Calculations on the (1 1 1) facet of cubic calcium fluoride (6.4-Å-thick slab) with GGA-PBE yield an electron affinity (EA) of 1.50 eV. Calculations on a sheet of HfZr3S12 with vdW-DF2 (remark: doubtful: it includes the strain energy of another functional's geometry) yield a formation energy from the elements of -1.32 eV/atom.